Relaxed structures from a DFT study of N on As's site at the Ga core of the Lomer edge dislocation in GaAs (F-43m)

They can include metastable forms and reference structures, such as a clean host or a free molecule. Learned potentials proposed many of the starting structures, and made any amorphous part.

The defect in the dipole's cell (As279Ga280N), relaxed in r2SCAN:
560
Lattice="19.9079 -20.1493 -2.0116 19.9108 20.1493 1.9971 0 0 16.0337" pbc="T T T"
Ga 19.935 -17.999 -0.007
As 22.014 -16.556 -0.008
As 18.059 -16.51 -0.008
Ga 24.402 -12.274 -0.01
Ga 20.422 -12.246 -0.008
Ga 16.532 -12.138 -0.006
Ga 12.622 -11.975 -0.005
As 26.476 -10.862 -0.011
As 22.431 -10.803 -0.01
As 10.608 -10.667 -0.005
As 14.628 -10.673 -0.006
As 18.518 -10.749 -0.007
Ga 8.629 -6.665 -0.003
Ga 12.593 -6.67 -0.006
Ga 16.501 -6.569 -0.009
Ga 20.376 -6.484 -0.01
Ga 24.381 -6.471 -0.011
Ga 28.47 -6.387 -0.011
Ga 32.582 -6.39 -0.012
As 10.613 -5.354 -0.005
As 6.732 -5.203 0
As 14.508 -5.231 -0.01
As 18.366 -5.05 -0.012
As 22.325 -5.032 -0.01
As 26.362 -4.981 -0.011
As 34.692 -4.981 -0.012
As 30.527 -4.863 -0.012
Ga 11.846 -1.259 0.018
Ga 9.408 -1.168 0.016
Ga 15.784 -0.901 -0.038
Ga 5.604 -0.752 0.028
Ga 19.735 -0.76 -0.012
Ga 1.546 -0.735 -0.001
Ga 23.75 -0.706 -0.01
Ga 37.324 -0.698 -0.014
Ga 27.829 -0.626 -0.011
Ga 33.233 -0.623 -0.013
As 7.817 0.655 0.089
As 19.552 -19.403 1.997
Ga 18.273 -15.094 1.997
Ga 22.225 -15.136 1.998
As 20.303 -13.666 1.997
As 24.291 -13.713 2.002
As 16.462 -13.514 1.999
Ga 18.524 -9.359 1.998
Ga 22.447 -9.365 1.997
Ga 26.488 -9.389 1.998
Ga 10.609 -9.326 2
Ga 14.619 -9.329 1.999
As 8.603 -8.007 2.001
As 12.618 -8.01 2
As 16.574 -7.932 1.999
As 20.466 -7.9 1.997
As 24.456 -7.926 1.997
As 28.509 -7.884 1.993
Ga 10.613 -4.026 2.001
Ga 14.41 -3.884 2
Ga 6.859 -3.833 2
Ga 18.196 -3.651 1.997
Ga 22.151 -3.606 1.997
Ga 26.233 -3.527 1.995
Ga 34.832 -3.525 1.992
Ga 30.532 -3.369 1.993
As 8.812 -2.482 2
As 12.463 -2.539 2.001
As 16.152 -2.252 1.998
As 5.14 -2.18 2.003
As 20.074 -2.161 1.997
As 24.076 -2.124 1.996
As 36.992 -2.118 1.991
As 28.233 -2.028 1.994
As 32.83 -2.027 1.992
Ga 13.82 1.566 1.999
Ga 4.027 2.116 2.004
Ga 17.32 2.068 1.997
Ga 21.242 2.137 1.996
Ga 25.149 2.204 1.996
Ga 35.916 2.206 1.99
Ga 8.343 2.299 1.999
Ga 28.797 2.681 1.993
Ga 32.259 2.681 1.992
As 6.165 3.509 2.002
N 9.886 3.539 2
As 15.181 3.518 1.999
As 19.173 3.596 1.997
As 23.097 3.643 1.996
As 26.779 3.936 1.994
As 34.277 3.935 1.992
As 30.527 4.279 1.993
Ga 8.542 7.737 2.001
Ga 12.635 7.68 2.001
Ga 16.701 7.869 1.998
Ga 20.701 7.905 1.997
Ga 24.594 8.013 1.995
Ga 28.506 8.175 1.994
As 10.604 9.217 2
As 14.617 9.254 1.999
As 18.685 9.336 1.998
As 22.609 9.402 1.995
As 26.5 9.477 1.994
Ga 24.649 13.602 1.996
Ga 16.763 13.675 1.999
Ga 20.779 13.683 1.998
As 18.822 15.123 1.998
As 22.792 15.127 1.998
Ga 10.308 4.447 3.661
As 7.818 0.657 3.913
As 12.545 6.103 3.931
Ga 19.943 -18.002 4.002
As 22.032 -16.563 4
As 18.065 -16.511 4.001
Ga 24.41 -12.274 4.006
Ga 20.427 -12.246 4.003
Ga 16.535 -12.138 4.003
Ga 12.623 -11.974 4.004
As 26.495 -10.882 3.999
As 18.521 -10.75 4.004
As 22.437 -10.804 4.004
As 10.609 -10.668 4.005
As 14.629 -10.673 4.004
Ga 8.629 -6.665 4.006
Ga 12.593 -6.67 4.005
Ga 16.502 -6.569 4.007
Ga 20.376 -6.483 4.004
Ga 24.382 -6.472 4.002
Ga 28.473 -6.389 3.998
Ga 32.581 -6.392 3.994
As 10.613 -5.354 4.006
As 6.732 -5.204 4.001
As 14.508 -5.231 4.01
As 18.367 -5.05 4.007
As 22.325 -5.033 4.003
As 26.364 -4.982 4
As 34.692 -4.983 3.996
As 30.528 -4.863 3.997
Ga 11.846 -1.26 3.984
Ga 9.408 -1.168 3.985
Ga 15.785 -0.901 4.034
Ga 5.606 -0.751 3.977
Ga 19.735 -0.76 4.005
Ga 1.546 -0.736 4.009
Ga 23.75 -0.706 4.001
Ga 37.324 -0.699 3.995
Ga 27.83 -0.626 3.999
Ga 33.233 -0.623 3.997
As 3.679 0.709 4.006
As 17.608 0.674 4.013
As 21.616 0.739 4.003
As 25.637 0.816 4.001
As 35.427 0.817 3.995
As 29.285 1.343 3.998
As 31.771 1.344 3.997
Ga 6.332 4.941 4
Ga 14.793 4.928 4.022
Ga 18.883 5.011 4.006
Ga 22.852 5.056 4.001
Ga 26.677 5.308 3.999
Ga 34.362 5.308 3.996
Ga 30.52 5.579 3.997
As 8.498 6.239 3.994
As 16.783 6.408 4
As 20.813 6.48 4.002
As 24.664 6.636 4
As 28.512 6.841 3.998
As 32.527 6.841 3.997
Ga 10.609 10.728 3.995
Ga 14.635 10.74 4.002
Ga 18.687 10.784 4.002
Ga 22.613 10.798 3.999
Ga 26.513 10.824 3.999
As 16.672 12.213 4.003
As 24.565 12.228 3.998
As 12.624 12.26 4.002
As 20.671 12.256 4.001
Ga 22.996 16.546 4
Ga 19.015 16.555 4.002
As 21.097 18.009 4.001
As 13.597 0.425 4.084
As 10.574 3.093 5.87
Ga 12.592 7.642 5.949
As 19.547 -19.403 6.005
Ga 18.283 -15.094 6.005
Ga 22.247 -15.14 6.004
As 20.319 -13.671 6.005
As 24.335 -13.737 6.002
As 16.468 -13.515 6.007
Ga 18.526 -9.36 6.009
Ga 22.45 -9.366 6.008
Ga 26.497 -9.401 6.005
Ga 10.609 -9.325 6.009
Ga 14.619 -9.329 6.009
As 8.602 -8.006 6.01
As 12.618 -8.01 6.009
As 16.574 -7.934 6.011
As 20.468 -7.901 6.01
As 24.463 -7.933 6.006
As 28.514 -7.89 6
Ga 10.607 -4.006 6.001
Ga 14.385 -3.868 6.011
Ga 6.853 -3.832 5.999
Ga 18.189 -3.648 6.018
Ga 22.146 -3.603 6.007
Ga 26.232 -3.528 6.004
Ga 34.83 -3.527 6
Ga 30.532 -3.37 6.002
As 8.796 -2.468 5.984
As 12.446 -2.505 6.011
As 16.142 -2.251 6.043
As 5.138 -2.174 5.984
As 20.067 -2.158 6.012
As 24.072 -2.123 6.006
As 36.99 -2.12 5.999
As 28.231 -2.028 6.004
As 32.828 -2.028 6.001
Ga 8.181 1.9 5.993
Ga 13.046 1.935 5.999
Ga 4.051 2.11 6.011
Ga 17.194 2.094 6.006
Ga 21.201 2.144 6.005
Ga 25.133 2.205 6.004
Ga 35.918 2.207 5.999
Ga 28.791 2.681 6.002
Ga 32.257 2.682 6.002
As 6.231 3.472 5.999
As 15.001 3.465 6.003
As 19.105 3.584 6.006
As 23.072 3.639 6.005
As 26.77 3.935 6.003
As 34.277 3.934 6.001
As 30.523 4.278 6.001
Ga 8.579 7.715 6.005
Ga 16.702 7.864 6.002
Ga 20.701 7.905 6.006
Ga 24.594 8.014 6.004
Ga 28.506 8.175 6.003
As 10.607 9.22 5.997
As 14.599 9.226 5.988
As 18.683 9.336 6.005
As 22.609 9.403 6.004
As 26.501 9.478 6.003
Ga 24.649 13.601 6.001
Ga 16.763 13.673 6.007
Ga 20.778 13.682 6.005
As 18.822 15.122 6.006
As 22.792 15.127 6.002
Ga 10.6 4.621 7.947
Ga 19.943 -18.002 8.009
As 22.034 -16.563 8.008
As 18.066 -16.51 8.009
Ga 24.426 -12.289 8.007
Ga 20.433 -12.249 8.009
Ga 16.537 -12.139 8.012
Ga 12.623 -11.975 8.012
As 26.51 -10.896 8.007
As 18.525 -10.754 8.011
As 22.449 -10.815 8.007
As 10.609 -10.667 8.013
As 14.63 -10.674 8.012
Ga 8.628 -6.658 8.011
Ga 12.586 -6.664 8.01
Ga 16.493 -6.564 8.013
Ga 20.372 -6.48 8.014
Ga 24.382 -6.473 8.008
Ga 28.474 -6.393 8.006
Ga 32.582 -6.396 8.005
As 10.608 -5.341 8.008
As 6.728 -5.2 8.005
As 14.499 -5.223 8.016
As 18.36 -5.048 8.021
As 22.323 -5.032 8.011
As 26.364 -4.984 8.007
As 34.69 -4.985 8.004
As 30.528 -4.866 8.006
Ga 9.388 -1.222 8.011
Ga 11.823 -1.229 8.013
Ga 5.548 -0.812 8.011
Ga 15.676 -0.813 8.014
Ga 1.536 -0.738 8.016
Ga 19.699 -0.745 8.01
Ga 23.735 -0.702 8.008
Ga 37.319 -0.7 8.003
Ga 27.823 -0.624 8.007
Ga 33.23 -0.623 8.005
As 7.737 0.54 8.01
As 13.469 0.54 8.005
As 3.669 0.701 8.014
As 17.558 0.694 8.011
As 21.591 0.744 8.01
As 25.626 0.817 8.009
As 35.425 0.817 8.003
As 29.28 1.343 8.006
As 31.767 1.343 8.005
Ga 6.387 4.903 8.006
Ga 14.825 4.906 8.011
Ga 18.883 5.011 8.011
Ga 22.85 5.057 8.009
Ga 26.677 5.309 8.007
Ga 34.366 5.308 8.005
Ga 30.521 5.579 8.006
As 8.568 6.204 8.003
As 12.639 6.192 7.997
As 16.791 6.408 8.008
As 20.812 6.48 8.01
As 24.663 6.635 8.008
As 28.512 6.84 8.007
As 32.53 6.84 8.005
Ga 10.617 10.724 8.006
Ga 14.626 10.724 7.999
Ga 18.685 10.782 8.009
Ga 22.612 10.799 8.007
Ga 26.512 10.825 8.007
As 16.665 12.203 8.006
As 24.564 12.229 8.005
As 12.626 12.257 8.009
As 20.669 12.255 8.008
Ga 22.998 16.549 8
Ga 19.012 16.552 8.011
As 21.093 18.006 8.008
As 19.547 -19.403 10.013
Ga 18.283 -15.095 10.014
Ga 22.247 -15.141 10.013
As 20.319 -13.672 10.012
As 24.335 -13.737 10.012
As 16.468 -13.517 10.015
Ga 18.523 -9.36 10.013
Ga 22.451 -9.368 10.008
Ga 26.497 -9.401 10.009
Ga 10.606 -9.322 10.016
Ga 14.614 -9.326 10.015
As 8.601 -8 10.018
As 12.612 -8.005 10.016
As 16.571 -7.933 10.015
As 20.469 -7.905 10.011
As 24.463 -7.933 10.009
As 28.513 -7.89 10.012
Ga 10.61 -4.016 10.018
Ga 14.38 -3.858 10.016
Ga 6.84 -3.849 10.017
Ga 18.16 -3.621 10.014
Ga 22.135 -3.598 10.012
Ga 26.227 -3.526 10.01
Ga 34.828 -3.527 10.009
Ga 30.53 -3.37 10.009
As 8.788 -2.498 10.017
As 12.438 -2.5 10.018
As 5.114 -2.202 10.019
As 16.106 -2.209 10.015
As 20.052 -2.15 10.013
As 24.064 -2.121 10.012
As 36.987 -2.12 10.007
As 28.227 -2.028 10.01
As 32.826 -2.028 10.008
Ga 8.169 1.912 10.018
Ga 13.029 1.918 10.016
Ga 4.044 2.1 10.02
Ga 17.177 2.102 10.014
Ga 21.193 2.146 10.013
Ga 25.129 2.206 10.013
Ga 35.918 2.206 10.007
Ga 28.789 2.681 10.01
Ga 32.256 2.681 10.009
As 10.601 3.109 10.017
As 6.228 3.471 10.018
As 14.986 3.463 10.016
As 19.097 3.585 10.014
As 23.068 3.639 10.013
As 26.768 3.935 10.011
As 34.277 3.934 10.009
As 30.522 4.278 10.01
Ga 8.599 7.698 10.018
Ga 12.62 7.693 10.017
Ga 16.707 7.859 10.015
Ga 20.702 7.905 10.014
Ga 24.594 8.015 10.012
Ga 28.506 8.176 10.011
As 10.612 9.226 10.017
As 14.619 9.243 10.016
As 18.685 9.336 10.015
As 22.609 9.404 10.012
As 26.5 9.479 10.012
Ga 24.646 13.603 10.007
Ga 16.755 13.663 10.015
Ga 20.776 13.682 10.011
As 18.815 15.116 10.014
As 22.789 15.128 10.005
Ga 19.943 -18.002 12.017
As 22.032 -16.563 12.016
As 18.065 -16.511 12.017
Ga 24.411 -12.275 12.008
Ga 20.427 -12.248 12.015
Ga 16.533 -12.138 12.018
Ga 12.621 -11.974 12.019
As 26.495 -10.883 12.014
As 18.521 -10.752 12.017
As 22.437 -10.806 12.011
As 10.608 -10.667 12.02
As 14.627 -10.673 12.017
Ga 8.628 -6.659 12.024
Ga 12.586 -6.664 12.021
Ga 16.493 -6.564 12.017
Ga 20.372 -6.482 12.011
Ga 24.379 -6.471 12.011
Ga 28.471 -6.389 12.014
Ga 32.581 -6.392 12.016
As 10.608 -5.342 12.028
As 6.729 -5.2 12.029
As 14.499 -5.224 12.017
As 18.36 -5.048 12.006
As 22.321 -5.032 12.013
As 26.361 -4.982 12.013
As 34.691 -4.983 12.013
As 30.526 -4.863 12.014
Ga 9.388 -1.222 12.024
Ga 11.823 -1.228 12.023
Ga 5.548 -0.812 12.027
Ga 15.675 -0.813 12.016
Ga 1.536 -0.738 12.024
Ga 19.698 -0.746 12.017
Ga 23.734 -0.702 12.016
Ga 37.319 -0.699 12.011
Ga 27.823 -0.625 12.014
Ga 33.23 -0.623 12.013
As 7.737 0.54 12.027
As 13.469 0.541 12.027
As 3.669 0.701 12.026
As 17.558 0.694 12.017
As 21.591 0.744 12.016
As 25.626 0.817 12.016
As 35.425 0.817 12.011
As 29.28 1.343 12.014
As 31.767 1.343 12.013
Ga 6.387 4.903 12.031
Ga 14.825 4.906 12.02
Ga 18.883 5.011 12.018
Ga 22.85 5.057 12.017
Ga 26.677 5.308 12.015
Ga 34.366 5.307 12.013
Ga 30.521 5.579 12.014
As 8.568 6.204 12.033
As 12.639 6.192 12.038
As 16.791 6.408 12.023
As 20.812 6.48 12.018
As 24.663 6.635 12.016
As 28.512 6.84 12.015
As 32.529 6.839 12.013
Ga 10.617 10.724 12.028
Ga 14.626 10.723 12.032
Ga 18.687 10.784 12.02
Ga 22.614 10.802 12.016
Ga 26.512 10.829 12.015
As 16.665 12.203 12.024
As 24.565 12.235 12.015
As 12.626 12.257 12.024
As 20.67 12.259 12.018
Ga 22.981 16.533 12.017
Ga 19.008 16.552 12.017
As 21.087 18.004 12.017
Ga 10.6 4.62 12.088
As 19.553 -19.403 14.022
Ga 18.273 -15.094 14.021
Ga 22.225 -15.137 14.02
As 20.303 -13.667 14.02
As 24.291 -13.714 14.012
As 16.461 -13.514 14.023
Ga 18.524 -9.36 14.02
Ga 22.446 -9.365 14.017
Ga 26.487 -9.388 14.014
Ga 10.608 -9.325 14.024
Ga 14.618 -9.329 14.022
As 8.602 -8.006 14.026
As 12.617 -8.01 14.023
As 16.573 -7.934 14.02
As 20.465 -7.9 14.017
As 24.455 -7.926 14.016
As 28.509 -7.884 14.019
Ga 10.607 -4.006 14.035
Ga 14.385 -3.868 14.022
Ga 6.853 -3.832 14.034
Ga 18.189 -3.649 14.01
Ga 22.145 -3.604 14.018
Ga 26.231 -3.527 14.017
Ga 34.831 -3.525 14.017
Ga 30.531 -3.369 14.018
As 12.446 -2.506 14.025
As 16.142 -2.252 13.986
As 20.067 -2.159 14.015
As 24.071 -2.123 14.018
As 36.991 -2.119 14.016
As 28.23 -2.028 14.018
As 32.828 -2.027 14.017
Ga 8.181 1.899 14.044
Ga 13.046 1.936 14.033
Ga 4.051 2.11 14.029
Ga 17.194 2.093 14.022
Ga 21.201 2.143 14.021
Ga 25.133 2.205 14.021
Ga 35.918 2.206 14.015
Ga 28.791 2.681 14.019
Ga 32.257 2.681 14.017
As 6.232 3.472 14.038
As 15.001 3.465 14.029
As 19.105 3.584 14.022
As 23.072 3.639 14.021
As 26.77 3.935 14.019
As 34.277 3.934 14.017
As 30.523 4.278 14.018
Ga 8.579 7.715 14.03
Ga 16.702 7.865 14.028
Ga 20.702 7.907 14.021
Ga 24.594 8.015 14.019
Ga 28.505 8.176 14.018
As 10.607 9.22 14.037
As 14.599 9.225 14.043
As 18.684 9.337 14.024
As 22.609 9.405 14.019
As 26.5 9.48 14.018
Ga 24.647 13.603 14.023
Ga 16.762 13.673 14.024
Ga 20.778 13.683 14.025
As 18.82 15.121 14.022
As 22.79 15.128 14.028
As 8.796 -2.468 14.05
As 5.138 -2.174 14.054
Ga 12.592 7.641 14.086
As 10.574 3.091 14.165
As 13.596 0.425 15.947
As 3.679 0.709 16.035
As 17.608 0.673 16.015
As 21.615 0.739 16.022
As 25.637 0.815 16.024
As 35.427 0.817 16.019
As 29.285 1.343 16.023
As 31.771 1.343 16.021
Ga 6.331 4.941 16.037
Ga 14.793 4.927 16.009
Ga 18.883 5.011 16.022
Ga 22.852 5.056 16.024
Ga 26.677 5.309 16.023
Ga 34.361 5.308 16.021
Ga 30.52 5.579 16.022
As 8.498 6.238 16.042
As 16.783 6.409 16.03
As 20.812 6.481 16.025
As 24.664 6.636 16.023
As 28.512 6.841 16.022
As 32.527 6.841 16.021
Ga 10.609 10.728 16.039
Ga 14.636 10.741 16.029
Ga 18.687 10.785 16.028
Ga 22.613 10.799 16.025
Ga 26.512 10.825 16.023
As 16.672 12.213 16.028
As 24.564 12.229 16.026
As 12.624 12.26 16.03
As 20.67 12.256 16.028
Ga 22.998 16.549 16.034
Ga 19.013 16.554 16.027
As 21.094 18.007 16.027
As 12.545 6.102 16.105
Ga 10.309 4.448 16.371
